Simulation summary

According to HSE06, Lu<sub>5</sub>Ir<sub>2</sub> (No. 15) has a density of states within about 0.4 eV of the Fermi level of 0.651 states/eV per atom.

According to PBEsol, the (110) surface of CoNiGeSi (Pmm2) (8.9 Å film) has a calculated band gap of 0.00 eV.

At the PBEsol level, RaWF<sub>6</sub>(11-20) (No. 166) (7.6 Å film) shows a work function of 3.54 eV.

According to r²SCAN, W substituting for Mo (next to 4 Mo, 1 Ta and 3 Ti) in Ti3TaMo8 (Immm) (1 in 24) has a lattice constant a of 4.453 Å, a lattice constant b of 8.897 Å, a lattice constant c of 9.610 Å, a mean distance from the doped site to its 8 nearest neighbours of 2.731 Å and a change in volume per atom of 0.066 %.

According to PBEsol, K<sub>2</sub>HgCl<sub>4</sub> (No. 12) has an energy of formation of -1.41 eV/atom.

According to r²SCAN, Zr<sub>3</sub>Al<sub>2</sub>O (No. 213) has a lattice constant a of 7.368 Å, a density of 5.707 g/cm³, a mean distance to the nearest neighbour of 2.442 Å and a shortest distance between two atoms of 2.303 Å.

According to r²SCAN+rVV10, Sn substituting for Ta in LiTaO3 (Cmcm) (1 in 6) has a calculated widest gap near the Fermi level of 2.853 eV and a calculated gap between filled and empty levels of 0.552 eV. As measured, undoped LiTaO3 (R3c) has a band gap of 4.7 eV.

At the r²SCAN level, the As<sub>Al</sub><sup>0</sup> defect (next to 2 As and 2 Sb) in InAl<sub>3</sub>As<sub>3</sub>Sb (No. 5) (48-atom cell, from the pure elements) shows a defect formation energy of 2.23 eV.

According to GAM, Zn substituting for Ni in Ni3CuS8 (R-3) (1 in 6) (remark: doubtful: it includes the strain energy of another functional's geometry) has a substitution energy of -1.01 eV.

At the r²SCAN level, Hf substituting for Ti in Ti2VO5 (C2/c) (1 in 8) shows a net spin moment of the cell of 12 μB and a largest spin moment on one atom of 2.016 μB.

At the PET-OMat-S (machine-learned potential) level, the v<sub>Au</sub><sup>0</sup> defect in Mg<sub>2</sub>Pd<sub>4</sub>AuBi (No. 166) (32-atom cell, from the pure elements) shows a defect formation energy of 1.61 eV.

According to SOGGA, Co<sub>2</sub>Pt<sub>2</sub>Ni<sub>4</sub>Si<sub>3</sub>Ge (No. 107) (remark: doubtful: it includes the strain energy of another functional's geometry) has an energy of mixing from CoPtNi2Ge2 and CoPtNi2Si2 in the P4mm structure of 1.151 meV/atom.

According to r²SCAN, Fe<sub>6</sub>Co<sub>4</sub>PtNi (No. 38) has a density of states within about 0.4 eV of the Fermi level of 0.631 states/eV per atom, a spin polarisation near the Fermi level of -60.22 % and a largest spin moment on one atom of 2.997 μB.

According to PBEsol, the Cd<sub>Au</sub> defect (site 3 of 3) in MgPd<sub>2</sub>Au<sub>5</sub> (No. 55) (1 in 20) has a density of states within about 0.4 eV of the Fermi level of 0.270 states/eV per atom.

At the HSE06 level, ZrSb(010) (No. 63) (10.4 Å film) shows a work function of 4.57 eV.

According to r²SCAN, the v<sub>Se</sub><sup>0</sup> defect (3-fold site) in Cs<sub>2</sub>SrSn<sub>2</sub>Se<sub>4</sub> (No. 12) (27-atom cell, from the pure elements) has a defect formation energy of 2.71 eV.